1. (101) Fe₄GaTi₅ surface (space group P4/mmm), 11.5 Å thin film: r²SCAN-L density of states within about 0.2 eV of the Fermi level 0.665 states/eV per atom